DFT results

B11 TiCu (biaxial ε∥ = +2.4%, (100) plane) was studied in PBEsol, where its lowest optical phonon at the zone centre (negative if imaginary) equals 176.9 cm⁻¹.
Within r²SCAN, NaLi2AcP2 [P-3m1] is found to have a volume of 20 Å³/atom.
Be2Mg2STe3 [P-4m2, no. 115] was studied in PBEsol, where its volume equals 25 Å³/atom.
Within PET-OMat-S+D3(BJ) (machine-learned potential), Li2HfCl6 [R-3] (-2% uniaxial strain along [11-20]) (remark: without LO-TO splitting) is found to have a top optical phonon of 337 cm-1.